Computed values

HSE06 on r²SCAN+rVV10 geometries gives a free-standing (001) slab of monoclinic (P21/c) HfO2 with 6 cation layers (top and bottom surfaces each with 1 × (3 O exchanged for 2 N) per 26 Å² cell) (remark: not checked against measurements; the k-mesh can miss a band edge) an ionisation energy I (mean of top and bottom faces) of 7.48 eV, an electron affinity referenced to the mean vacuum level of the two surfaces of 2.83 eV and a calculated band gap (counting any surface states) of 4.65 eV.
HSE06 on r²SCAN+rVV10 geometries gives a free-standing (100) slab of monoclinic (P21/c) Hf0.5Zr0.5O2 with 6 cation layers (layered Hf/Zr ordering, 3 adsorbed H2O per face, 27 Å² surface cell) (remark: not checked against measurements; some molecules are loosely bound and turn easily; sensitive to the arrangement of H; the k-mesh can miss a band edge) an ionisation energy I (mean of top and bottom faces) of 7.31 eV, an electron affinity referenced to the mean vacuum level of the two surfaces of 1.79 eV and a calculated band gap (counting any surface states) of 5.52 eV.
one-shot HSE06 on r²SCAN+rVV10 orbitals and geometries predicts that an unsupported 4-cation-layer (101) slab cleaved from ferroelectric o-ZrO2 (Pca21) (polar axis [001], adsorbed species: OH⁻ (positive face) and H⁺ (negative face), 1 each per 37 Å²) (remark: this method missed its lab check; sensitive to the arrangement of H; the k-mesh can miss a band edge) has an ionisation energy I from bulk Ev at the surface with positive bound charge of 7.10 eV and a bulk-referenced IP on the negative side of the polarization of 7.30 eV.